Simulation summary

| Formula | System | Functional | Remark | Segregation energy from a substitutional site in bulk NiSi (negative if bound) [eV] |
|---|---|---|---|---|
| Cl substituting for Ni at the (101) twin boundary in MnP-type NiSi | substituting on the most open Ni site, one solute atom per 1.01 nm² | r2SCAN | not checked against measurements; the solute relaxes over 1 Å off that site | -2.90 |